First-principles data

GGA-PBEsol gives vanadium disilicide (VSi2) (Cmcm, orthorhombic) a formation energy from the elements of -0.39 eV atom⁻¹. As measured, VSi2 (P6222) has a formation enthalpy of -125.52 kJ/mol (298 K).
r²SCAN predicts that HfTi4N (C2/c, monoclinic) has a formation energy from the elements of -0.69 eV atom⁻¹.
HSE06 predicts that InAl(BO3)2 (R-3, rhombohedral) has a formation energy from the elements of -2.49 eV atom⁻¹.
r2SCAN+rVV10 predicts that Li3Al3SbAsTe2Br2 (Pmm2, orthorhombic) has a formation energy from the elements of -0.97 eV atom⁻¹.
r²SCAN predicts that KCa2Ni2Ru4Si2P4 (I4/mmm, tetragonal) has a formation energy from the elements of -0.83 eV atom⁻¹.
r2SCAN+rVV10 gives CsTaAs2 (C2/c) a formation energy from the elements of -0.39 eV atom⁻¹.
r²SCAN gives Na2Sn2W3O12 (I213) a formation energy from the elements of -2.09 eV atom⁻¹.
r²SCAN gives Cu2Te2Se (P-1, triclinic) a formation energy from the elements of -0.01 eV atom⁻¹.
r²SCAN gives NiPt2Zn (P4/mmm, tetragonal) a formation energy from the elements of -0.36 eV atom⁻¹.
r²SCAN gives FeSn22SbO48 (Cmm2, orthorhombic) a formation energy from the elements of -1.84 eV atom⁻¹.
r²SCAN predicts that Nb14CoAl6C7 (P6_3/m, hexagonal) (no spin) has a formation energy from the elements of -0.52 eV atom⁻¹.
r²SCAN predicts that RbTlCa6Nb16O32 (P1, triclinic) has a formation energy from the elements of -2.79 eV atom⁻¹.
r2SCAN+rVV10 predicts that Li2CdSiSe4 (P2_1, monoclinic) has a formation energy from the elements of -0.95 eV atom⁻¹.
r2SCAN+rVV10 predicts that InSiS3 (R-3, rhombohedral) has a formation energy from the elements of -0.74 eV atom⁻¹.
r²SCAN gives TiO2(B) (C2/m) a formation energy from the elements of -3.33 eV atom⁻¹. As measured, TiO2 (rutile, P42/mnm) has a formation enthalpy of -945 kJ/mol (298 K).
LDA gives AgBi2Te4 (R-3m, rhombohedral) a formation energy from the elements of -0.13 eV atom⁻¹.
r²SCAN predicts that Hf12C8As5 (P-6m2) has a formation energy from the elements of -1.03 eV atom⁻¹.
r²SCAN predicts that PaCo2Al (Fm-3m, cubic) has a formation energy from the elements of -0.28 eV atom⁻¹.
r²SCAN predicts that Mn3Pd2Ge4 (Pm) has a formation energy from the elements of -0.16 eV atom⁻¹.
r²SCAN predicts that Ni3CuC (Pm-3m, cubic) has a formation energy from the elements of 0.12 eV atom⁻¹.
r²SCAN predicts that YRh2Si2 (I4/mmm, tetragonal) has a formation energy from the elements of -1.19 eV atom⁻¹.
r²SCAN gives Ti3Co2 (P4/mmm, tetragonal) a formation energy from the elements of -0.31 eV atom⁻¹.
r2SCAN+rVV10 gives GaSiS (R-3m) a formation energy from the elements of -0.49 eV atom⁻¹.
r²SCAN gives NiGeSi3B28As30 (Cm, monoclinic) a formation energy from the elements of -0.07 eV atom⁻¹.
r2SCAN+rVV10 gives Ba3Sr3Bi2N2 (P63/mmc) a formation energy from the elements of -1.09 eV atom⁻¹.
r2SCAN+rVV10 gives NiB36N36 (P3m1, trigonal) a formation energy from the elements of -1.34 eV atom⁻¹.
HSE06 predicts that Zn2Ti5O12 (P6_3mc, hexagonal) has a formation energy from the elements of -2.77 eV atom⁻¹.
r²SCAN gives MgCd2ZnO4 (Imma, orthorhombic) a formation energy from the elements of -1.70 eV atom⁻¹.
r²SCAN predicts that La2FeIr2 (C2/c, monoclinic) has a formation energy from the elements of -0.54 eV atom⁻¹.
r²SCAN gives Al8Si (I4/mmm, tetragonal) a formation energy from the elements of 0.06 eV atom⁻¹.
GGA-PBEsol predicts that TiGe2O6 (C2/c) has a formation energy from the elements of -2.14 eV atom⁻¹.
vdW-DF3-opt2 gives Sb3TeBr7 (P3m1, trigonal) a formation energy from the elements of -0.51 eV atom⁻¹.